Formula  Case  Functional  Remark  Result
amorphous indium-gallium oxide (1:1 In:Ga)  Ga atom (bonded to 4 O at 1.84 to 1.91 Å), quenched structure 2, no defects  r²SCAN with semicore states  such values missed their lab check; a learned potential made the glass  C_Q(⁷¹Ga) 13.8 MHz
amorphous In-Ga-Zn-O (In:Ga:Zn = 1:3:6)  Ga atom (bonded to 4 O; 3.95 Å from the defect) at an O vacancy (charge +2; the missing O was bonded to 1 Ga and 3 Zn; nearest metals Zn at 2.1 Å, Ga at 2.3 Å, Zn at 2.5 Å, Zn at 2.6 Å and Zn at 3.1 Å)  r2SCAN  such values missed their lab check; a learned potential made the glass; includes a lasting rearrangement of the glass  C_Q(⁷¹Ga) -11.5 MHz; quadrupolar asymmetry 0.51
amorphous Ga-Zn oxide (Ga:Zn = 5:1)  Ga atom (bonded to 4 O at 1.79 to 1.83 Å), defect-free, quenched sample 2  LAK on r²SCAN geometries  such values missed their lab check; a learned potential made the glass; the sign means little, as η is near 1  C_Q(⁷¹Ga) 14.2 MHz
amorphous In-Ga-Zn-O (In:Ga:Zn = 1:1:2)  Ga atom (bonded to 4 O at 1.84 to 1.91 Å), quenched structure 6, no defects  r2SCAN  such values missed their lab check; a learned potential made the glass  C_Q(⁷¹Ga) 6.2 MHz; quadrupolar asymmetry 0.70
amorphous Ga-Zn oxide (Ga:Zn = 2:1)  Ga atom (bonded to 4 O; 3.29 Å from the defect) at an O vacancy holding one H (charge -1; as H on metal; the missing O was bonded to 3 Ga; nearest metals Ga at 1.4 Å, Ga at 1.6 Å, Ga at 2.2 Å, Ga at 3.4 Å and Zn at 3.4 Å)  LAK on r²SCAN geometries  such values missed their lab check; a learned potential made the glass; metals trap two of the electrons, and in HSE06 such forms are almost never as stable as charge +1  C_Q(⁷¹Ga) -12.4 MHz
amorphous In-Ga-Zn oxide (In:Ga:Zn = 1:2:1)  Ga atom (bonded to 5 O at 1.85 to 2.10 Å), defect-free, quenched sample 2  LAK on r²SCAN geometries  such values missed their lab check; a learned potential made the glass  C_Q(⁷¹Ga) -21.6 MHz
amorphous In-Ga-Zn-O (In:Ga:Zn = 3:1:1)  Ga atom (bonded to 4 O at 1.80 to 1.86 Å), quenched structure 2, no defects  HSE06 on r²SCAN geometries  such values missed their lab check; a learned potential made the glass  C_Q(⁷¹Ga) 26.4 MHz
amorphous In-Ga-Zn-O (In:Ga:Zn = 3:1:2)  Ga atom (neighbours O at 1.83, 1.85 and 1.86 Å; H at 1.60 Å; nearest metal Ga at 3.10 Å; 1.6 Å from the defect) at an O vacancy holding one H (charge +1; as H on metal; the missing O was bonded to 2 In and 1 Ga; nearest metals Ga at 1.8 Å, In at 2.2 Å, In at 2.4 Å, Ga at 3.4 Å and Zn at 3.5 Å)  HSE06 on r²SCAN geometries  such values missed their lab check; a learned potential made the glass  C_Q(⁷¹Ga) 7.7 MHz; quadrupolar asymmetry 0.47
amorphous indium-gallium oxide (1:2 In:Ga)  Ga atom (bonded to 4 O; 2.77 Å from the defect) at interstitial H (charge -1; as H on metal; nearest metals Ga at 1.5 Å, Ga at 2.1 Å, In at 2.8 Å, Ga at 2.8 Å and In at 2.9 Å)  LAK on r²SCAN geometries  such values missed their lab check; a learned potential made the glass; usually not the lowest form at this charge  C_Q(⁷¹Ga) -20.7 MHz
non-crystalline Ga<sub>2</sub>O<sub>3</sub>  Ga atom (bonded to 5 O; 2.89 Å from the defect) at interstitial H (charge -1; as a hydroxyl; nearest metals Ga at 2.4 Å, Ga at 2.6 Å, Ga at 2.7 Å, Ga at 2.8 Å and Ga at 2.9 Å)  LAK on r²SCAN geometries  such values missed their lab check; a learned potential made the glass; metals trap two of the electrons, and in HSE06 such forms are almost never as stable as charge +1; includes a lasting rearrangement of the glass  C_Q(⁷¹Ga) 13.4 MHz
amorphous Ga-Zn oxide (Ga:Zn = 1:2)  Ga atom (bonded to 4 O; 3.02 Å from the defect) at interstitial H (charge -1; as a hydroxyl; nearest metals Zn at 2.4 Å, Ga at 2.4 Å, Zn at 2.4 Å, Zn at 2.7 Å and Zn at 2.7 Å)  r2SCAN  such values missed their lab check; a learned potential made the glass; metals trap two of the electrons, and in HSE06 such forms are almost never as stable as charge +1  C_Q(⁷¹Ga) -18.0 MHz; quadrupolar asymmetry 0.71
low-density amorphous InGaZnO<sub>4</sub> (5.53 g/cm³)  Ga atom (bonded to 4 O; 3.09 Å from the defect) at an O vacancy holding one H (charge -1; as H on metal; the missing O was bonded to 2 In, 1 Ga and 1 Zn; nearest metals Zn at 1.6 Å, In at 2.0 Å, In at 2.7 Å, Ga at 3.3 Å and Zn at 3.4 Å)  LAK on r²SCAN geometries  such values missed their lab check; a learned potential made the glass; metals trap two of the electrons, and in HSE06 such forms are almost never as stable as charge +1; includes a lasting rearrangement of the glass  C_Q(⁷¹Ga) 18.2 MHz
amorphous In-Ga-Zn-O (In:Ga:Zn = 4:2:3)  Ga atom (bonded to 4 O; 2.80 Å from the defect) at interstitial H (charge -1; as a hydroxyl; nearest metals Ga at 2.4 Å, Zn at 2.5 Å, Ga at 2.8 Å, Ga at 2.9 Å and In at 3.0 Å)  LAK on r²SCAN geometries  such values missed their lab check; a learned potential made the glass; it may ionize in a larger cell; metals trap two of the electrons, and in HSE06 such forms are almost never as stable as charge +1; includes a lasting rearrangement of the glass  C_Q(⁷¹Ga) 12.9 MHz
amorphous In-Ga-Zn-O (In:Ga:Zn = 2:1:1)  Ga atom (bonded to 5 O at 1.83 to 2.25 Å), quenched structure 6, no defects  r²SCAN with semicore states  such values missed their lab check; a learned potential made the glass  C_Q(⁷¹Ga) 23.0 MHz
amorphous In-Ga-Zn-O (In:Ga:Zn = 1:3:2)  Ga atom (bonded to 4 O; 3.77 Å from the defect) at interstitial H (charge -1; as H on metal; nearest metals In at 1.8 Å, Zn at 2.0 Å, In at 2.8 Å, Ga at 2.9 Å and Zn at 3.2 Å)  LAK on r²SCAN geometries  such values missed their lab check; a learned potential made the glass; usually not the lowest form at this charge  C_Q(⁷¹Ga) 20.4 MHz
amorphous In-Ga-Zn-O (In:Ga:Zn = 2:2:1)  Ga atom (bonded to 4 O at 1.81 to 1.95 Å), quenched structure 3, no defects  r2SCAN  such values missed their lab check; a learned potential made the glass  C_Q(⁷¹Ga) 18.0 MHz; quadrupolar asymmetry 0.61
amorphous indium-gallium oxide (3:1 In:Ga)  Ga atom (bonded to 4 O at 1.84 to 1.88 Å), quenched structure 4, no defects  r²SCAN with semicore states  such values missed their lab check; a learned potential made the glass  C_Q(⁷¹Ga) 19.7 MHz
amorphous In-Ga-Zn-O (In:Ga:Zn = 4:1:1)  Ga atom (bonded to 5 O; 3.24 Å from the defect) at an O vacancy (charge +2; the missing O was bonded to 3 In and 1 Zn; nearest metals Zn at 2.1 Å, In at 2.4 Å, In at 2.7 Å, In at 2.8 Å and Ga at 3.2 Å)  LAK on r²SCAN geometries  such values missed their lab check; a learned potential made the glass; includes a lasting rearrangement of the glass; the sign means little, as η is near 1  C_Q(⁷¹Ga) -15.0 MHz
amorphous In-Ga-Zn-O (In:Ga:Zn = 2:3:1)  Ga atom (bonded to 5 O; 3.39 Å from the defect) at an O vacancy holding one H (charge -1; as H on metal; the missing O was bonded to 1 In, 2 Ga and 1 Zn; nearest metals Zn at 1.5 Å, Ga at 1.8 Å, Ga at 2.1 Å, Zn at 2.6 Å and In at 3.6 Å)  HSE06 on r²SCAN geometries  such values missed their lab check; a learned potential made the glass; metals trap two of the electrons, and in HSE06 such forms are almost never as stable as charge +1  C_Q(⁷¹Ga) -29.9 MHz
amorphous In-Ga-Zn-O (In:Ga:Zn = 3:2:1)  Ga atom (bonded to 5 O; to 6 O without the defect; 2.37 Å from the defect) at an O vacancy (charge 0; the missing O was bonded to 2 In and 2 Ga; nearest metals In at 1.9 Å, Ga at 2.2 Å, In at 2.3 Å, Ga at 2.4 Å and In at 2.9 Å)  HSE06 on r²SCAN geometries  such values missed their lab check; a learned potential made the glass  C_Q(⁷¹Ga) -7.6 MHz
amorphous In-Ga-Zn-O (In:Ga:Zn = 2:1:2)  Ga atom (bonded to 4 O; 2.93 Å from the defect) at interstitial H (charge +1; as a hydroxyl; nearest metals Ga at 2.3 Å, Zn at 2.4 Å, Ga at 2.5 Å, Ga at 2.9 Å and In at 3.3 Å)  r2SCAN  such values missed their lab check; a learned potential made the glass; includes a lasting rearrangement of the glass  C_Q(⁷¹Ga) 14.0 MHz; quadrupolar asymmetry 0.33
amorphous Ga-Zn oxide (Ga:Zn = 1:1)  Ga atom (bonded to 4 O and 1 H; to 4 O without the defect; 1.83 Å from the defect) at an O vacancy holding one H (charge -1; as H on metal; the missing O was bonded to 3 Ga; nearest metals Ga at 1.8 Å, Ga at 1.9 Å, Ga at 2.3 Å, Zn at 3.1 Å and Zn at 3.2 Å)  HSE06 on r²SCAN geometries  such values missed their lab check; a learned potential made the glass; metals trap two of the electrons, and in HSE06 such forms are almost never as stable as charge +1; the sign means little, as η is near 1  C_Q(⁷¹Ga) -19.4 MHz
amorphous indium-gallium oxide (1:5 In:Ga)  Ga atom (bonded to 5 O; 3.99 Å from the defect) at an O vacancy (charge 0; the missing O was bonded to 3 Ga; nearest metals Ga at 1.4 Å, Ga at 1.5 Å, Ga at 2.3 Å, Ga at 2.7 Å and Ga at 3.4 Å)  LAK on r²SCAN geometries  such values missed their lab check; a learned potential made the glass; includes a lasting rearrangement of the glass  C_Q(⁷¹Ga) -20.3 MHz
amorphous indium-gallium oxide (2:1 In:Ga)  Ga atom (bonded to 5 O; 2.57 Å from the defect) at interstitial H (charge -1; as H on metal; nearest metals In at 1.9 Å, In at 1.9 Å, Ga at 2.5 Å, Ga at 2.6 Å and In at 3.2 Å)  r2SCAN  such values missed their lab check; a learned potential made the glass; usually not the lowest form at this charge; includes a lasting rearrangement of the glass  C_Q(⁷¹Ga) -12.4 MHz; quadrupolar asymmetry 0.37